formula; system; theory; remark; result
am-In2O3; "In atom (neighbours O at 2.06, 2.10, 2.16, 2.16 and 2.31 Å; nearest metal In at 3.13 Å; 2.87 Å from the defect) at interstitial H (charge +1; as a hydroxyl; nearest metals In at 2.6 Å, In at 2.7 Å, In at 2.8 Å, In at 2.9 Å and In at 2.9 Å)"; LAK on r²SCAN geometries; "such values missed their lab check, which had only other elements; a learned potential made the glass"; "quadrupole coupling constant C_Q of ¹¹⁵In -309 MHz; EFG asymmetry parameter η 0.50"
aluminium trifluoride; F primary knock-on atom (PKA), α-AlF3 structure, bonded to 2 Al, 176-atom cell at 0 K, kicked along [0.86 0.14 -1 0.32], 29° from pointing at a bonded neighbour, on a line that passes 0.9 Å from the Al atom 1.6 Å ahead, one trajectory after a recoil of 29.7 eV; RPBE on r²SCAN geometries; not checked against measurements; E_stored (relaxed defect configuration) 5.59 eV